Simulation summary

LAK on r2SCAN geometries predicts that a Ga atom (bonded to 4 O; to 5 O without the defect; 2.39 Å from the defect) at an O vacancy (charge 0; the missing O was bonded to 3 Ga; nearest metals Ga at 1.7 Å, Ga at 1.9 Å, Ga at 2.4 Å, Ga at 2.8 Å and Zn at 3.3 Å) in amorphous phase of InGaZnO4 (3 K/ps quench) (remark: such values missed their lab check; a learned potential made the glass) has a ⁷¹Ga C_Q of 31.4 MHz.